Calculated properties

r²SCAN predicts that the (103) surface plane of tetragonal dimanganese boride [I4/mcm] has a surface energy σ of 2.75 J/m². r²SCAN gives the (100) surface plane of Zr9CoPd8CuPb9 [I-4m2] a surface energy σ of 1.43 J/m². r²SCAN predicts that the (21-30) surface plane of cadmium polonide [P6_3mc] has a surface energy σ of 0.18 J/m². r2SCAN+rVV10 predicts that the (111) surface of NaPd2Pb [Fm-3m] has a surface energy σ of 0.84 J/m².